crystal  space group  method  remark  result
Ba2NiNbO6  Fm-3m  r2SCAN+U  -  shortest Nb–O bond length 1.99 angstrom; shortest Ni–O bond length 2.04 angstrom; shortest Ba–O bond length 2.85 angstrom
BiPtSbO6  P-31c  r2SCAN  -  mean net atomic charge of Bi from Bader analysis 2.12 e; mean net atomic charge of Pt from Bader analysis 1.64 e; mean net atomic charge of Sb from Bader analysis 3.01 e; mean net atomic charge of O from Bader analysis -1.13 e
Ca3ZnIn  Cmcm  r2SCAN  metallic, and in good metals electrons carry most of the heat  ratio of bulk modulus to shear modulus 1.57; speed of longitudinal sound waves 4.02 km s⁻¹; v_t 2.36 km s⁻¹; mean sound velocity v_m 2.62 km s⁻¹; Debye characteristic temperature 252 K; κ_L,min 0.51 W/m-K
VBaTlO4  #62  r2SCAN  -  mean Tl Bader volume 27.8 Å³; mean Ba Bader volume 23.7 Å³; mean V Bader volume 7.3 Å³; mean O Bader volume 15.8 Å³
Pt3RhMg  #63  r2SCAN  -  average volume per atom 15 A^3/atom
Pu2NiBaS4  #63  r2SCAN  -  density of electronic states at ε_F 0.11 per eV per atom
tau-boride Co21Zr2B6  -  r2SCAN  -  small-sphere absorption in water over the 400–700 nm range 13 μm²/μm³; small-sphere absorption in water over the 700–1350 nm range 4.4 μm²/μm³
ordered RbI0.8Br0.2  #139  r2SCAN+rVV10  -  theoretical min. direct gap 4.36 eV; theoretical electronic band gap E_g with SOC included 4.05 eV